Calculated properties

Q: What does optB88-vdW//rev-vdW-DF2 give for IrF₆ adsorbed on CO-precovered Ir(111) with 5.8 CO per nm² (A = 1.03 nm²) (remark: the same calculation in rev-vdW-DF2 missed its lab check on clean surfaces)?
A: The adsorption energy E_ads (negative = bound) is -2.52 eV.

Q: What does rev-vdW-DF2 give for SiH₃N(CH₃)₂ adsorbed on a Co/Si-terminated CoSi(100) slab already carrying 0.6 iPr-dad per nm² (1.56 nm² cell, iPr-dad: 1,4-diisopropyl-1,4-diazabutadiene) (remark: it may split as it lands)?
A: The Bader net charge Q_ads is -0.20 e, the change in work function due to adsorption is -0.30 eV and the top harmonic vibrational frequency of the adsorbed species is 3039 cm⁻¹.

Q: What does r2SCAN-D4/SMD//B3LYP-D4 give for the Si-N bond-breaking reaction in wet etching of silicon nitride by aqueous H₃PO₄ plus H₃O⁺ (cluster model Si(NH₂)₃-NH₂) (associative route in 1 M pre-associated etchant with 3 extra explicit solvent waters) (remark: this method missed its lab check)?
A: The ΔGRC relative to isolated reactants (T = 25 °C) is -52.3 kJ/mol, the relative Gibbs energy of TS1 (Si-O formation, 25 °C, separated reactants taken as zero) is -37.9 kJ/mol, the ΔG for forming the first intermediate, an adduct, from the separate reactants at 25 °C is -68.9 kJ/mol and the free energy at 25 °C of the second activated complex (4 hydrogen transfers) relative to the sum of the individual reactant free energies is -63.5 kJ/mol.

Task: estimate the HSE06-D3(BJ)//r2SCAN+rVV10 result for the reaction O-H* + InCp → O-In* + CpH (first ligand exchange) on hydroxylated monoclinic HfO₂ (1̄11) with terminal and bridging OH densities of 2.3 and 2.3 nm⁻² respectively (simulation cell of area 1.31 nm²) (remark: other bonds change too).
Answer: calculated energy gap of the reacted thin slab including surface states once any gaseous product has left 4.48 eV, slab HOMO energy vs. vacuum after reaction (any gas-phase product removed) -6.40 eV and E_LUMO − E_vac of the slab after reaction, with any gaseous byproduct removed -1.92 eV

Task: estimate the optB88-vdW//rev-vdW-DF2 result for the reaction Ti(CH3CH(CH3)O)4* + H* → Ti(CH3CH(CH3)O)3* + CH3CH(CH3)OH* on Si/Ti-terminated C54-TiSi2(131) (axes a < b < c) (remark: this method puts whole depositions too far uphill).
Answer: reaction energy E_rxn, non-interacting separate adsorbates -0.58 eV

Task: estimate the HSE06 ΔSCF on r2SCAN geometries result for the Hf-O pair (HfAl–ON) in Al1 N1 (charge 0, atom: Al with 1 O at 1.79 Å and 3 N at 1.86 to 1.89 Å, 1.8 Å from the defect) (remark: such values missed their lab check, which had only other elements).
Answer: Al 2p core-level binding energy shift from the defect-free crystal 0.30 eV

Q: What does DFT (r2SCAN) give for La on Zr's site next to interstitial H in HfZrO4 (space group Pc) (polar orthorhombic phase, Hf and Zr in alternate (001) planes, charge -2, C1 symmetry, local vibrational mode: the 2nd highest of 3)?
A: The harmonic frequency ω is 1182 cm⁻¹, the harmonic mode frequency ω (96-site supercell, Brillouin zone sampled at one point) is 1195 cm⁻¹ and the harmonic wavenumber with deuterium substituted for the hydrogen atom of the defect is 864 cm⁻¹.

Task: estimate the PBEsol + Landauer transport result for Al impurity at the bcc W Σ9 (114)[11̄0] symmetric tilt GB (W-site substitution, solute areal density 4.69 nm⁻²) (remark: the same calculation in r2SCAN missed its lab check on pure metals' clean boundaries; may not be converged).
Answer: RA_doped − RA_clean 0.42 fΩ m², resistance-area product 1.64 fΩ m², mean reflection coefficient for electrons 61.0 % and Landauer conductance per unit area 0.3712 ×10¹⁵ S/m²

Q: What does rev-vdW-DF2 give for an ordered monolayer of the amine C6H7N (R-NH2 → RNH2*, R = phenyl) on pristine Pt(111) (molecular coverage 3.75 nm⁻², 1 per periodic cell) (remark: not checked against measurements)?
A: The average reaction energy per adsorbate (uncoated surface and gas as reference, negative = favourable) is -1.20 eV, the monolayer formation energy per unit area from the uncoated surface and the gas (negative if favourable) is -4.5 eV/nm² and the work function of the bare surface is 5.98 eV.

Task: estimate the optB86b-vdW result for a bilayer of WSiGeN4 (N-Si-N-W-N-Ge-N from the bottom) in AbBcBbA CbBaBbC stacking (stacking notation starts at the bottom, capitals mark anions) (remark: not checked against measurements).
Answer: calculated band gap 1.20 eV

Task: estimate the r2SCAN+rVV10//rev-vdW-DF2 result for CH₃CH₂OH(ads) → CH₂CH₂OH(ads) + H(ads) on Mo(110) at a PhEt precoverage of 1.7 nm⁻² (1.75 nm² cell, PhEt: ethylbenzene) (remark: not checked against measurements; the search may have missed a lower arrangement of the layer).
Answer: reaction energy E_rxn, non-interacting separate adsorbates -0.60 eV

Task: estimate the rev-vdW-DF2 result for CH3C(C)CH3 adsorbed on Al/Ru-terminated RuAl(110).
Answer: Bader net charge Q_ads -0.65 e, work function shift on adsorption at 1 adsorbate per 1.01 nm² -0.49 eV and top harmonic vibrational frequency of the adsorbed species 2997 cm⁻¹

Task: estimate the PBE0-D3(BJ)//ωB97X-D3(BJ) result for the gas-phase ligand exchange MoF5 + SiH2I2 → MoF4I + SiH2FI (remark: not checked against measurements).
Answer: 298 K activation enthalpy for the doublet channel measured from the separated-reactant asymptote 10.3 kJ/mol

Task: estimate the transition-state theory on r2SCAN+rVV10 result for the reaction La-O + CH3OH → La-OCH3 + H-O of one molecule with one La-O bond in glassy La₂Si₂O₇ (at one typical 2.64 Å bond of the attacked LaO8 unit, leaving-group O attached to 1 Si and 3 La, its other bonds at 94°, 98° and 113° to this one) (remark: not checked against measurements; a learned potential made the glass; other bonds change too; the search is unsure in glasses with a metal; no tunnelling or back reaction).
Answer: base-10 logarithm of the unimolecular rate constant in s⁻¹ for reaction of the pre-reactive complex at 400 °C 4.9, log10(r/s⁻¹) for the per-bond rate r at 400 °C and an equilibrium gas pressure of 1 bar -11.1, base-10 logarithm of the unimolecular rate constant in s⁻¹ for reaction of the pre-reactive complex at 900 °C 8.6 and log10(r/s⁻¹) for the per-bond rate r at 900 °C and an equilibrium gas pressure of 1 bar -4.8

Task: estimate the binary-encounter-Bethe (BEB) theory on G0W0 levels//ωB97X-D3(BJ) result for gaseous CHClI2 (name: chlorodiiodomethane) (remark: not checked against measurements).
Answer: electron energy at the peak of the ionisation cross section 59 eV

Task: estimate the transition-state theory on r2SCAN+rVV10 result for the reaction GeCl2(g) + Cl* → GeCl3* (insertion in a surface bond) at a surface Ge atom on Cl-covered Ge(001)-2×1 (2.56 nm² cell) (remark: not checked against measurements).
Answer: base-10 logarithm of the per-site rate (s⁻¹, per free site) of barrier crossing from the gas at 1 Torr and 300 °C -0.9, base-10 logarithm of the per-site rate (s⁻¹, per free site) of barrier crossing from the gas at 1 Torr and 400 °C -0.6, base-10 logarithm of the per-site rate (s⁻¹, per free site) of barrier crossing from the gas at 1 Torr and 500 °C -0.3, log10 of the rate constant in s⁻¹ from the adsorbed state at 300 °C 7.8, log10 of the rate constant in s⁻¹ from the adsorbed state at 400 °C 8.4 and log10 of the rate constant in s⁻¹ from the adsorbed state at 500 °C 8.8

Q: What does HSE06 (relaxed in HSE06) + transition-state theory with r2SCAN prefactors give for F on O's site in amorphous In-Ga-Zn oxide (In:Ga:Zn = 4:1:1) (mean over sites) (remark: a learned potential made the glass; not checked against measurements; a lower hop is often missed; one hop doesn't show how mobile it is)?
A: The log10 of the lowest-barrier hop rate per second, charge +1, F moving to another site, at 100 °C is -8.7, the log10 of the lowest-barrier hop rate per second, charge +1, F moving to another site, at 250 °C is -2.4 and the log10 of the lowest-barrier hop rate per second, charge +1, F moving to another site, at 400 °C is 1.1.

Q: What does PBEsol on HSE06 geometries give for Sn substituting for Hf (SnHf) in hafnon (HfSiO₄) (charge +1, spin 1/2, about C1 symmetry, nucleus: O with 1 Si at 1.66 Å and 1 Hf at 2.12 Å, with the most spin)?
A: The isotropic hyperfine interaction with the oxygen-17 nucleus is -28.5 MHz, the ¹⁷O dipolar hyperfine coupling T (A∥ = a_iso + 2T) is -60.1 MHz, the quadrupolar coupling constant χ of oxygen-17 is -5.45 MHz and the Voronoi spin population of the atom is 0.390 electrons.

Task: estimate the DFT (r2SCAN) result for Ca on La's site next to Mg on Al's site in rhombohedral LaAlO3 (space group R-3c) (charge 0, atom: O with 1 O at 1.54 Å, 1 Al at 1.89 Å, 1 Ca at 2.32 Å and 2 La at 2.54 to 3.16 Å, 2.3 Å from the defect).
Answer: ground-state q_Bader(O) -0.83 e

Q: What does DFT (r2SCAN) give for wurtzite AlN with C and O substituting for 2.08% and 2.08% of the anions, respectively (stress-free Al₄₈CN₄₆O supercell, coherent polarization reversal via the layered hexagonal structure) (remark: not checked against measurements)?
A: The ferroelectric switching energy barrier is 222.9 meV per formula unit, the end-point energy difference of the switching path (final minus initial) at fixed dopant arrangement is 0.0 meV per formula unit and the ½ΔP on switching, c-axis component is 129.4 μC/cm2.

Q: What does r2SCAN-D4/SMD//B3LYP-D4 give for HCl attack on the Hf-O bond of the cluster Hf(OH)₃-OAl(OH)₂(H₂O) representing doped or mixed HfO₂, aqueous phase (explicit solvation by 3 extra waters, 1 molar etchant in preassociated form, direct channel, not via an adduct) (remark: this method missed its lab check; the change with temperature is unreliable; the metal has fewer neighbors than in many solids, so may react far more easily than its film; the metal may hold too few waters; ωB97M-V's barriers on metals are below measured ones; forms with a further bridge, which can be much lower, were left out)?
A: The log10 of the Eyring rate constant per bond (s⁻¹) at 80 °C and 1 M preassociated etchant is 4.7.

Q: What does r2SCAN on HSE06 geometries give for the S-vacancy pair (SC–VSi) in 4H-SiC (4H polytype, charge -1, spin 1/2, on the hexagonal site of C and the quasi-cubic site of Si, about C1 symmetry, nucleus: Si with 4 C at 1.84 to 1.91 Å, 1.84 Å from the atom with the most spin) (remark: the isotropic part lacks core polarization)?
A: The ²⁹Si isotropic hyperfine coupling constant is 33.6 MHz and the ²⁹Si dipolar hyperfine coupling T (A∥ = a_iso + 2T) is 0.54 MHz.

Q: What does r2SCAN+rVV10 give for a Cl atom (bonded to Ta, and to Si of the surface; Cl-Ta 2.45 Å, Cl-surface Si 2.24 Å; one of 2 alike) of intact adsorbed TaCl5 on β-Si₃N₄ (0001) surface without adsorbates (0.67 nm⁻² coverage) (remark: the surface is metastable, as it has a lower form; partly dissociated, with a bond stretched by over 18%)?
A: The height relative to the topmost heavy atom of the surface before adsorption is 1.6 Å.

Task: estimate the DFT (r2SCAN) result for Cl on Se's site next to interstitial H in 2H-WSe2 (space group P63/mmc) (2H polytype, at the measured lattice, charge 0, Cs symmetry, atom: the defect's H, with 1 W and 1 Cl as neighbours).
Answer: largest eigenvalue of the on-site force-constant matrix (all other atoms held fixed) 20.7 eV/Å², middle eigenvalue of the on-site force-constant matrix with all other atoms held fixed 2.22 eV/Å², self-force constant along the softest principal axis with the rest of the lattice frozen 1.54 eV/Å² and harmonic zero-point energy difference (H minus D) 68 meV

Task: estimate the rev-vdW-DF2 result for an ordered monolayer of the carboxylic acid C9H18O2 (R-COOH → RCOO* + H*, R = octyl, H* on a surface anion) on pristine (101̄0) surface of wurtzite ZnO (molecular coverage 4.47 nm⁻², 3 per periodic cell) (remark: this kind of calculation missed its lab check).
Answer: film thickness from the topmost atom of the uncoated substrate to the topmost atom of the monolayer, ignoring hydrogen 10.9 Å

Q: What does harmonic transition-state theory on rev-vdW-DF2 give for the reaction SiCl2OH* → SiCl2* + OH* on Mo/Si-terminated tetragonal MoSi2(110) (remark: this method missed its lab check on barriers)?
A: The lg(k_rev/s⁻¹) at 300 °C, site-normalised, unit coverages is 10.7.

Q: What does r2SCAN+rVV10 give for the Ru/o-Hf₀.₅Zr₀.₅O₂/Ru stack in short circuit ((111)-oriented Pca2_1 film, (0001)-oriented metal) (6 cation planes thick, ordered alloy, hcp Ru strained to fit the film, abrupt single-domain model, polarization counted from cubic fluorite, with Mo in place of all the outermost cations and 1 O added for each outermost cation at its top interface, polarized away from the top interface) (remark: not checked against measurements)?
A: The electric field across the film thickness (negative when opposing the polarisation) is -2.6 MV/cm.

Task: estimate the DFT (r2SCAN) result for substitutional indium (In_Hf) near the interface in an amorphous HfO₂-on-InGa₃Zn₂O₈ stack, both layers amorphous (5.7 Å from interface 1 in a-HfO₂, coordinated by 7 O) (remark: one site in one model; a metastable level in HSE06; the glass itself may hold the carrier; involves a charge at which the stack's own anions bond to each other; the same calculation in HSE06 missed its lab check).
Answer: (+1/0) charge transition level above the VBM of amorphous InGa₃Zn₂O₈ 0.90 eV

Q: What does LAK ΔSCF on r2SCAN geometries give for a Ga atom (neighbours O at 1.84, 1.85 and 1.88 Å; H at 1.66 Å; nearest metal Ga at 3.10 Å; 1.66 Å from the defect) at an O vacancy holding one H (charge +1; as H on metal; the missing O was bonded to 3 Ga; nearest metals Ga at 1.7 Å, Ga at 2.1 Å, Ga at 2.2 Å, Ga at 3.4 Å and Ga at 3.6 Å) in amorphous InGaO_x (In/Ga = 1/5) (remark: not checked against measurements; a learned potential made the glass; the structure isn't a minimum in HSE06; without the cell's charged background, about 0.2 eV higher per unit of positive charge)?
A: The core-electron binding energy shift ΔCEBE of Ga 2p from the Ga mean in the defect-free film is 0.70 eV.

Task: estimate the RPBE//rev-vdW-DF2 result for SiHI₂ on CoSi₂(111) with Si termination and an Cl precoverage of 9.0 per nm² (A = 1.12 nm²) (remark: the same calculation in rev-vdW-DF2 missed its lab check on clean surfaces; may include a further rebuilding of the surface).
Answer: E_form (ref. HI(g), SiH₄(g), H₂(g)) 1.91 eV

Task: estimate the r2SCAN+rVV10 result for one NH3 molecule in borosilicate glass with a 4:15 molar ratio of boron to silicon (model composition Si₃₀B₈O₇₂) (at one cell's bottleneck, in a ring of 7 Si and 7 O atoms, centred 1.27 Å from the nearest atom of the undisturbed glass, closest contact H to O 1.86 Å, at the transition state) (remark: the glass is a bond-switching model; a lower path may be missing).
Answer: molecular Bader charge 0.04 e, longest molecular bond length 1.024 Å, max. glass-atom displacement 1.37 Å and distortion energy of the glass matrix 2.75 eV

Task: estimate the rev-vdW-DF2 result for the reaction Hf(NH2)Cp2* + H* → Hf(NH2)(Cp)* + CpH* on Hf/N-terminated HfN(100) (remark: the saddle is only one stage's, and another may be higher; a lower path, on which other bonds change too, may exist; the barrier may be far too high, as the path may not begin at the reactant's lowest pose; DFT didn't follow the whole path).
Answer: length of the breaking Hf-C bond in the transition state 2.30 Å, r(C···H) of the newly forming bond in the transition structure 1.49 Å, imaginary frequency of the transition state (magnitude, rigid slab) 843 cm⁻¹, q_ads(TS), net Bader charge -0.51 e and change in forward activation energy on including zero-point energy 0.09 eV